At the GW (G₀W₀@HSE06) level, LaAlCl6 [Fm-3m] (remark: doubtful: the k-points may have missed a band edge, or a crossing of bands) shows a calculated smallest direct gap of 7.523 eV. According to HISS, YCd2SbO6 [R3] has a calculated smallest direct gap of 4.622 eV, a hole mass (harmonic mean over directions) of 2.743 m_e, a shear modulus (Hill average) of 77.42 GPa, a Young's modulus (Hill average) of 202.2 GPa, an elastic constant C11 of 310.1 GPa and an elastic constant C12 of 148.6 GPa. At the DD-r2SCANH level, SrZrO2S [P4mm] shows a calculated smallest direct gap of 5.405 eV. According to rVV10, SnTiS2Se2 [P3m1] (remark: doubtful: the gap is so narrow that the bands may be crossed or inverted) has a calculated smallest direct gap of 0.161 eV. According to M08-SO, Ba3SrNb2O9 [P-3m1] (+2.4% biaxial strain in the (0001) plane, other dimensions held) has a calculated smallest direct gap of 7.318 eV. At the optB88-vdW level, half-Heusler HfPtGe shows a calculated smallest direct gap of 0.998 eV. According to PBEsol, ScYO3 [R-3] (on the lattice of ScInO3) has a calculated smallest direct gap of 4.662 eV. According to sX-LDA, Sr4PbTe5 [I4/mmm] has a calculated smallest direct gap of 1.655 eV.